According to DFT-HSE06, P<sub>Si</sub>-V<sub>N</sub> in beta-Si<sub>3</sub>N<sub>4</sub> (space group P6<sub>3</sub>/m) (charge -3, spin 1/2, on the N site with 3 Si at a mean 1.74 Å, about Cs symmetry, nucleus: Si with 4 N at 1.72 to 1.74 Å, 4.52 Å from the atom with the most spin, mean of 2 alike) (remark: its atoms moved far from the named sites; the isotropic part lacks core polarization) has a smallest-magnitude principal value of the ²⁹Si hyperfine tensor of -14.3 MHz, a ²⁹Si A-tensor principal component of second-largest magnitude of -14.3 MHz and a silicon-29 hyperfine interaction along the principal axis of strongest coupling of -17.6 MHz.